Calculated properties

InZrHf₂N (#123) by DFT (r2SCAN) → K0 151 GPa
C₂H₂Cl₂N₂PbS₂ (#19) by r²SCAN+rVV10 → K0 19 GPa
RuCaPF (#129) by DFT (r2SCAN) → K0 99 GPa
IrNi (#59) by DFT (r2SCAN) → K0 274 GPa
ZnMgBaGe₂ (#119) by DFT (r2SCAN) → K0 53 GPa
Sn₂In₃Ba (#12) by DFT (r2SCAN) → K0 36 GPa
Al₄RuNi₃ (#123) by DFT (r2SCAN) → K0 185 GPa
Mo₅C₂ (#15) by DFT (r2SCAN) → K0 298 GPa
ZnBa₂As₂ (#36) by r²SCAN+rVV10 → K0 36 GPa
PbScInBr6 (P312) by r²SCAN+rVV10 → K0 19 GPa
Rh₂YGeSi (#129) by DFT (r2SCAN) → K0 162 GPa
Zn₇Rh (#225) by DFT (r2SCAN) → K0 124 GPa
Li₄HP₅O₁₅ (#2) by DFT (r2SCAN) → K0 53 GPa
VTi₈Ge₂ (#12) by DFT (r2SCAN) → K0 113 GPa
Ti2AuSi2 (P4/mbm) by DFT (r2SCAN) → K0 158 GPa
TaScC (#59) by DFT (r2SCAN) → K0 135 GPa